Computed values

HSE06 gives Cu4Hg2SnGeS8 (Amm2, No. 38) a calculated energy band gap of 0.95 eV.
r2SCAN gives a (0001)-oriented surface of Y2Pd6B (R-3m, No. 166) (9.3 Å thick film) a mean nearest-neighbour distance of 2.307 Å, a vertical distance between the film's topmost and bottommost nuclei of 7.201 Å and a smallest interatomic separation of 2.104 Å.